Relaxed structures from a DFT study of Al(Me-amd)(C2H5) adsorbed on Al/Cu-terminated η2-CuAl(001) (axes b < c < a)

They can include metastable forms and reference structures, such as a clean host or a free molecule. Learned potentials proposed many of the starting structures, and made any amorphous part.

A slab (Al61C6Cu55H14N2), relaxed in rev-vdW-DF2 with the first 80 atoms held:
138
Lattice="11.861 0 0 -5.7262 10.3872 0 0 0 30" pbc="T T F"
Al 3.222 1.439 6
Cu 5.719 1.651 6.026
Al -0.295 3.516 6
Cu 2.202 3.728 6.026
Al 8.048 5.594 6
Cu -1.315 5.806 6.026
Al 4.531 7.671 6
Cu 7.028 7.883 6.026
Al 1.013 9.749 6
Cu 3.511 9.961 6.026
Al 8.217 1.863 6.053
Al 4.699 3.94 6.053
Al 1.182 6.018 6.053
Al -2.335 8.095 6.053
Al 6.008 10.173 6.053
Cu 1.074 1.818 7.314
Cu 9.417 3.895 7.314
Cu 5.9 5.973 7.314
Cu 2.382 8.05 7.314
Cu -1.135 10.128 7.314
Cu 10.333 1.429 7.399
Cu 6.815 3.507 7.399
Cu 3.298 5.584 7.399
Cu -0.219 7.662 7.399
Cu -3.737 9.739 7.399
Al 5.745 1.694 8.638
Al 2.228 3.772 8.638
Al -1.29 5.849 8.638
Al 7.054 7.926 8.638
Al 3.536 10.004 8.638
Al 2.954 0.985 8.86
Al -0.563 3.063 8.86
Al 7.78 5.14 8.86
Al 4.263 7.217 8.86
Al 0.745 9.295 8.86
Al 0.163 0.276 9.083
Al 8.507 2.353 9.083
Al 4.989 4.431 9.083
Al 1.472 6.508 9.083
Al -2.046 8.586 9.083
Cu 7.436 0.541 10.321
Cu 3.919 2.618 10.321
Cu 0.401 4.696 10.321
Cu -3.116 6.773 10.321
Cu 5.227 8.851 10.321
Cu 4.834 0.152 10.406
Cu 1.317 2.229 10.406
Cu -2.201 4.307 10.406
Cu 6.143 6.384 10.406
Cu 2.625 8.462 10.406
Al 9.552 0.107 11.668
Cu 0.189 0.319 11.694
Al 2.686 0.531 11.72
Al 6.035 2.185 11.668
Cu 8.532 2.397 11.694
Al -0.832 2.608 11.72
Al 2.517 4.262 11.668
Cu 5.015 4.474 11.694
Al 7.512 4.686 11.72
Al -1 6.34 11.668
Cu 1.497 6.551 11.694
Al 3.995 6.763 11.72
Al -4.518 8.417 11.668
Cu -2.02 8.629 11.694
Al 0.477 8.841 11.72
Cu 7.404 0.486 12.982
Cu 3.886 2.564 12.982
Cu 0.369 4.641 12.982
Cu -3.148 6.718 12.982
Cu 5.195 8.796 12.982
Cu 4.802 0.097 13.067
Cu 1.284 2.175 13.067
Cu -2.233 4.252 13.067
Cu 6.111 6.33 13.067
Cu 2.593 8.407 13.067
Al 0.214 0.362 14.305
Al 8.557 2.44 14.305
Al 5.04 4.517 14.305
Al 1.523 6.595 14.305
Al -1.995 8.672 14.305
Al -1.239 5.924 14.536
Al 7.091 7.989 14.532
Al 3.578 10.085 14.536
Al 5.812 1.709 14.554
Al 2.208 3.837 14.555
Al 2.958 0.992 14.695
Al -0.565 3.131 14.764
Al 7.81 5.198 14.75
Al 4.299 7.271 14.75
Al 0.807 9.326 14.763
Cu 4.135 2.986 15.933
Cu 6.713 3.391 16.029
Cu 3.246 5.438 16.031
Cu -3.825 9.589 16.038
Cu 10.278 1.288 16.089
Cu -0.316 7.545 16.09
Cu 7.682 1.022 16.243
Cu 0.706 5.143 16.246
Cu -2.868 7.209 16.194
Cu 5.49 9.279 16.194
Al 0.638 1.022 17.145
Al 8.952 3.08 17.096
Al 1.893 7.249 17.097
Al -1.622 9.362 17.146
Cu 3.037 1.126 17.162
Cu -0.382 3.226 17.273
Cu 7.843 5.257 17.252
Al -1.516 5.453 17.304
Cu 4.336 7.329 17.252
Al 6.757 7.423 17.264
Cu 0.801 9.532 17.272
Al 3.298 9.614 17.302
Al 5.508 1.556 17.503
Al 2.224 3.496 17.509
Al 5.263 4.893 17.47
C 4.685 3.906 19.209
N 5.23 2.453 19.251
N 3.148 3.68 19.263
Al 3.408 1.743 19.458
H 7.238 2.733 19.948
H 2.429 5.58 19.943
H 6.568 1.096 20.133
H 1.319 4.207 20.149
C 6.322 2.168 20.201
C 2.377 4.508 20.208
H -3.078 9.165 20.176
C 5.166 4.713 20.409
H 6.259 4.831 20.363
H 4.743 5.728 20.369
H -1.451 9.431 20.822
C -2.52 9.632 21.005
C 2.915 0.753 21.095
H 6.051 2.387 21.245
H 1.841 0.915 21.296
H 2.705 4.388 21.252
H 4.909 4.271 21.388
H -2.796 9.094 21.926
H 3.449 1.193 21.958

A slab (Al61C6Cu55H14N2), relaxed in rev-vdW-DF2 with the first 80 atoms held:
138
Lattice="11.861 0 0 -5.7262 10.3872 0 0 0 30" pbc="T T F"
Al 3.222 1.439 6
Cu 5.719 1.651 6.026
Al -0.295 3.516 6
Cu 2.202 3.728 6.026
Al 8.048 5.594 6
Cu -1.315 5.806 6.026
Al 4.531 7.671 6
Cu 7.028 7.883 6.026
Al 1.013 9.749 6
Cu 3.511 9.961 6.026
Al 8.217 1.863 6.053
Al 4.699 3.94 6.053
Al 1.182 6.018 6.053
Al -2.335 8.095 6.053
Al 6.008 10.173 6.053
Cu 1.074 1.818 7.314
Cu 9.417 3.895 7.314
Cu 5.9 5.973 7.314
Cu 2.382 8.05 7.314
Cu -1.135 10.128 7.314
Cu 10.333 1.429 7.399
Cu 6.815 3.507 7.399
Cu 3.298 5.584 7.399
Cu -0.219 7.662 7.399
Cu -3.737 9.739 7.399
Al 5.745 1.694 8.638
Al 2.228 3.772 8.638
Al -1.29 5.849 8.638
Al 7.054 7.926 8.638
Al 3.536 10.004 8.638
Al 2.954 0.985 8.86
Al -0.563 3.063 8.86
Al 7.78 5.14 8.86
Al 4.263 7.217 8.86
Al 0.745 9.295 8.86
Al 0.163 0.276 9.083
Al 8.507 2.353 9.083
Al 4.989 4.431 9.083
Al 1.472 6.508 9.083
Al -2.046 8.586 9.083
Cu 7.436 0.541 10.321
Cu 3.919 2.618 10.321
Cu 0.401 4.696 10.321
Cu -3.116 6.773 10.321
Cu 5.227 8.851 10.321
Cu 4.834 0.152 10.406
Cu 1.317 2.229 10.406
Cu -2.201 4.307 10.406
Cu 6.143 6.384 10.406
Cu 2.625 8.462 10.406
Al 9.552 0.107 11.668
Cu 0.189 0.319 11.694
Al 2.686 0.531 11.72
Al 6.035 2.185 11.668
Cu 8.532 2.397 11.694
Al -0.832 2.608 11.72
Al 2.517 4.262 11.668
Cu 5.015 4.474 11.694
Al 7.512 4.686 11.72
Al -1 6.34 11.668
Cu 1.497 6.551 11.694
Al 3.995 6.763 11.72
Al -4.518 8.417 11.668
Cu -2.02 8.629 11.694
Al 0.477 8.841 11.72
Cu 7.404 0.486 12.982
Cu 3.886 2.564 12.982
Cu 0.369 4.641 12.982
Cu -3.148 6.718 12.982
Cu 5.195 8.796 12.982
Cu 4.802 0.097 13.067
Cu 1.284 2.175 13.067
Cu -2.233 4.252 13.067
Cu 6.111 6.33 13.067
Cu 2.593 8.407 13.067
Al 0.214 0.362 14.305
Al 8.557 2.44 14.305
Al 5.04 4.517 14.305
Al 1.523 6.595 14.305
Al -1.995 8.672 14.305
Al 5.77 1.772 14.525
Al 2.286 3.844 14.525
Al 7.089 8.012 14.525
Al 3.593 10.064 14.525
Al -1.28 5.866 14.568
Al -0.51 3.077 14.743
Al 7.768 5.193 14.743
Al 0.776 9.347 14.697
Al 2.977 1.02 14.77
Al 4.282 7.255 14.771
Cu -0.288 7.545 15.918
Cu 7.699 0.985 16.113
Cu 10.242 1.288 16.086
Cu 6.736 3.358 16.086
Cu 0.626 5.107 16.091
Cu 3.157 5.454 16.13
Cu -2.864 7.168 16.091
Cu -3.782 9.552 16.13
Cu 4.176 3.025 16.198
Cu 5.46 9.271 16.198
Al 0.59 0.977 17.105
Al 8.972 3.14 17.125
Al 5.398 5.143 17.105
Cu 0.843 9.457 17.145
Cu -0.467 3.24 17.247
Cu 7.89 5.309 17.247
Cu 3.069 1.044 17.287
Al 5.488 1.208 17.282
Al 1.991 3.354 17.281
Cu 4.261 7.346 17.288
Al 6.805 7.518 17.284
Al 3.237 9.544 17.281
Al -1.403 5.656 17.529
Al 1.64 7.072 17.461
Al -1.633 9.003 17.462
C -0.79 6.694 19.225
N 0.746 6.918 19.243
N -1.328 8.148 19.24
Al 0.494 8.857 19.449
H 1.492 5.017 19.891
H -3.336 7.904 19.948
H 2.589 6.402 20.111
H -2.643 9.534 20.112
C 1.535 6.085 20.173
C -2.412 8.459 20.192
H -0.832 4.903 20.431
H -2.345 5.808 20.433
C -1.251 5.92 20.453
H 2.009 10.225 20.975
H 6.063 0.338 21.131
C 0.985 9.828 21.099
H 1.213 6.184 21.219
H -2.143 8.249 21.238
H -0.971 6.386 21.415
C 0.876 9.055 22.423
H 1.585 8.213 22.46
H -0.131 8.634 22.575
H 1.09 9.693 23.297

A slab (Al61C6Cu55H14N2), relaxed in rev-vdW-DF2 with the first 80 atoms held:
138
Lattice="11.861 0 0 -5.7262 10.3872 0 0 0 30" pbc="T T F"
Al 3.222 1.439 6
Cu 5.719 1.651 6.026
Al -0.295 3.516 6
Cu 2.202 3.728 6.026
Al 8.048 5.594 6
Cu -1.315 5.806 6.026
Al 4.531 7.671 6
Cu 7.028 7.883 6.026
Al 1.013 9.749 6
Cu 3.511 9.961 6.026
Al 8.217 1.863 6.053
Al 4.699 3.94 6.053
Al 1.182 6.018 6.053
Al -2.335 8.095 6.053
Al 6.008 10.173 6.053
Cu 1.074 1.818 7.314
Cu 9.417 3.895 7.314
Cu 5.9 5.973 7.314
Cu 2.382 8.05 7.314
Cu -1.135 10.128 7.314
Cu 10.333 1.429 7.399
Cu 6.815 3.507 7.399
Cu 3.298 5.584 7.399
Cu -0.219 7.662 7.399
Cu -3.737 9.739 7.399
Al 5.745 1.694 8.638
Al 2.228 3.772 8.638
Al -1.29 5.849 8.638
Al 7.054 7.926 8.638
Al 3.536 10.004 8.638
Al 2.954 0.985 8.86
Al -0.563 3.063 8.86
Al 7.78 5.14 8.86
Al 4.263 7.217 8.86
Al 0.745 9.295 8.86
Al 0.163 0.276 9.083
Al 8.507 2.353 9.083
Al 4.989 4.431 9.083
Al 1.472 6.508 9.083
Al -2.046 8.586 9.083
Cu 7.436 0.541 10.321
Cu 3.919 2.618 10.321
Cu 0.401 4.696 10.321
Cu -3.116 6.773 10.321
Cu 5.227 8.851 10.321
Cu 4.834 0.152 10.406
Cu 1.317 2.229 10.406
Cu -2.201 4.307 10.406
Cu 6.143 6.384 10.406
Cu 2.625 8.462 10.406
Al 9.552 0.107 11.668
Cu 0.189 0.319 11.694
Al 2.686 0.531 11.72
Al 6.035 2.185 11.668
Cu 8.532 2.397 11.694
Al -0.832 2.608 11.72
Al 2.517 4.262 11.668
Cu 5.015 4.474 11.694
Al 7.512 4.686 11.72
Al -1 6.34 11.668
Cu 1.497 6.551 11.694
Al 3.995 6.763 11.72
Al -4.518 8.417 11.668
Cu -2.02 8.629 11.694
Al 0.477 8.841 11.72
Cu 7.404 0.486 12.982
Cu 3.886 2.564 12.982
Cu 0.369 4.641 12.982
Cu -3.148 6.718 12.982
Cu 5.195 8.796 12.982
Cu 4.802 0.097 13.067
Cu 1.284 2.175 13.067
Cu -2.233 4.252 13.067
Cu 6.111 6.33 13.067
Cu 2.593 8.407 13.067
Al 0.214 0.362 14.305
Al 8.557 2.44 14.305
Al 5.04 4.517 14.305
Al 1.523 6.595 14.305
Al -1.995 8.672 14.305
Al -1.263 5.928 14.523
Al 7.097 7.999 14.547
Al 3.583 10.078 14.513
Al 5.771 1.715 14.575
Al 2.238 3.8 14.598
Al -0.585 3.115 14.724
Al 0.798 9.317 14.735
Al 2.99 1.032 14.779
Al 7.804 5.2 14.751
Al 4.294 7.265 14.756
Cu 6.71 3.386 16.041
Cu 10.26 1.271 16.071
Cu 4.183 3.026 16.081
Cu 0.622 5.156 16.119
Cu 3.246 5.427 16.085
Cu -0.32 7.543 16.07
Cu -3.798 9.618 16.098
Cu 7.676 0.986 16.164
Cu -2.871 7.226 16.185
Cu 5.506 9.28 16.193
Al 8.93 3.095 17.038
Al 0.65 1.068 17.102
Al 1.881 7.222 17.098
Cu -0.498 3.231 17.212
Al -1.592 9.356 17.156
Cu 0.829 9.481 17.236
Al 3.3 9.589 17.247
Cu 3.132 1.182 17.323
Cu 7.851 5.285 17.253
Al -1.527 5.482 17.314
Cu 4.351 7.327 17.259
Al 6.78 7.46 17.291
Al 5.336 4.947 17.424
Al 1.932 3.595 17.487
Al 5.621 1.444 17.601
Al 3.507 2.723 19.237
N 6.362 2.193 19.348
N 5.026 4.098 19.354
H 7.267 0.341 19.689
H 8.423 1.687 19.654
C 6.146 3.404 19.817
H 3.606 5.561 19.846
C 7.411 1.389 19.985
C 4.584 5.227 20.221
H 5.272 6.085 20.167
H 8.072 3.653 20.742
H 7.078 5.125 20.694
C 7.05 4.037 20.832
H 2.216 1.526 20.999
H 4.489 0.315 21.105
H 7.356 1.459 21.081
C 3.173 2.072 21.093
H 4.473 4.906 21.268
H 2.949 2.935 21.747
C 4.216 1.162 21.756
H 6.696 3.836 21.858
H 5.148 1.705 21.982
H 3.856 0.74 22.709

A slab (Al61C6Cu55H14N2), relaxed in rev-vdW-DF2 with the first 80 atoms held:
138
Lattice="11.861 0 0 -5.7262 10.3872 0 0 0 30" pbc="T T F"
Al 3.222 1.439 6
Cu 5.719 1.651 6.026
Al -0.295 3.516 6
Cu 2.202 3.728 6.026
Al 8.048 5.594 6
Cu -1.315 5.806 6.026
Al 4.531 7.671 6
Cu 7.028 7.883 6.026
Al 1.013 9.749 6
Cu 3.511 9.961 6.026
Al 8.217 1.863 6.053
Al 4.699 3.94 6.053
Al 1.182 6.018 6.053
Al -2.335 8.095 6.053
Al 6.008 10.173 6.053
Cu 1.074 1.818 7.314
Cu 9.417 3.895 7.314
Cu 5.9 5.973 7.314
Cu 2.382 8.05 7.314
Cu -1.135 10.128 7.314
Cu 10.333 1.429 7.399
Cu 6.815 3.507 7.399
Cu 3.298 5.584 7.399
Cu -0.219 7.662 7.399
Cu -3.737 9.739 7.399
Al 5.745 1.694 8.638
Al 2.228 3.772 8.638
Al -1.29 5.849 8.638
Al 7.054 7.926 8.638
Al 3.536 10.004 8.638
Al 2.954 0.985 8.86
Al -0.563 3.063 8.86
Al 7.78 5.14 8.86
Al 4.263 7.217 8.86
Al 0.745 9.295 8.86
Al 0.163 0.276 9.083
Al 8.507 2.353 9.083
Al 4.989 4.431 9.083
Al 1.472 6.508 9.083
Al -2.046 8.586 9.083
Cu 7.436 0.541 10.321
Cu 3.919 2.618 10.321
Cu 0.401 4.696 10.321
Cu -3.116 6.773 10.321
Cu 5.227 8.851 10.321
Cu 4.834 0.152 10.406
Cu 1.317 2.229 10.406
Cu -2.201 4.307 10.406
Cu 6.143 6.384 10.406
Cu 2.625 8.462 10.406
Al 9.552 0.107 11.668
Cu 0.189 0.319 11.694
Al 2.686 0.531 11.72
Al 6.035 2.185 11.668
Cu 8.532 2.397 11.694
Al -0.832 2.608 11.72
Al 2.517 4.262 11.668
Cu 5.015 4.474 11.694
Al 7.512 4.686 11.72
Al -1 6.34 11.668
Cu 1.497 6.551 11.694
Al 3.995 6.763 11.72
Al -4.518 8.417 11.668
Cu -2.02 8.629 11.694
Al 0.477 8.841 11.72
Cu 7.404 0.486 12.982
Cu 3.886 2.564 12.982
Cu 0.369 4.641 12.982
Cu -3.148 6.718 12.982
Cu 5.195 8.796 12.982
Cu 4.802 0.097 13.067
Cu 1.284 2.175 13.067
Cu -2.233 4.252 13.067
Cu 6.111 6.33 13.067
Cu 2.593 8.407 13.067
Al 0.214 0.362 14.305
Al 8.557 2.44 14.305
Al 5.04 4.517 14.305
Al 1.523 6.595 14.305
Al -1.995 8.672 14.305
Al 5.803 1.767 14.525
Al -1.255 5.935 14.525
Al 7.11 7.986 14.525
Al 3.561 10.082 14.525
Al 2.238 3.788 14.568
Al 3.007 1 14.743
Al -0.576 3.116 14.743
Al 4.294 7.27 14.698
Al 7.799 5.178 14.771
Al 0.769 9.33 14.77
Cu 3.23 5.468 15.918
Cu 10.254 1.281 16.085
Cu 4.143 3.03 16.092
Cu 6.674 3.377 16.13
Cu 0.653 5.09 16.091
Cu -0.265 7.475 16.13
Cu 5.49 9.295 16.113
Cu -3.828 9.598 16.086
Cu 7.693 0.948 16.198
Cu -2.884 7.194 16.198
Al 0.628 1.062 17.125
Al 8.915 3.065 17.105
Cu 4.36 7.38 17.146
Al -1.619 9.287 17.105
Cu 3.05 1.163 17.247
Cu -0.454 3.232 17.247
Al 5.508 1.277 17.281
Cu 7.778 5.269 17.288
Al -1.54 5.441 17.283
Al 6.754 7.467 17.282
Cu 0.86 9.354 17.287
Al 3.279 9.518 17.282
Al 2.114 3.579 17.53
Al 5.156 4.995 17.462
Al 1.884 6.926 17.461
C 2.725 4.617 19.225
N 4.261 4.843 19.244
N 2.187 6.071 19.24
Al 4.008 6.781 19.45
H 5.009 2.943 19.894
H 0.174 5.825 19.935
H 6.104 4.329 20.113
H 0.867 7.455 20.109
C 5.051 4.012 20.175
C 1.096 6.38 20.186
H 2.684 2.827 20.433
H 1.171 3.73 20.433
C 2.264 3.844 20.454
H 5.555 8.085 20.995
C 4.508 7.748 21.101
H 3.911 8.679 21.108
H 4.728 4.111 21.221
H 1.359 6.165 21.233
H 2.544 4.311 21.415
C 4.329 6.999 22.432
H 4.981 6.115 22.491
H 3.294 6.646 22.572
H 4.569 7.633 23.301
